DFT results

1. CrNiP (chromium nickel phosphide) in Pnma, #62, Cu at infinite dilution: r²SCAN (remark: it replaces Cr) heat of solution at saturation 0.13 eV, change of volume -1.3 Å³ per solute atom
2. W2C in P-31m, dilute Ir solute: r²SCAN (remark: it replaces W) heat of solution at saturation 1.70 eV, change of volume 0.1 Å³ per solute atom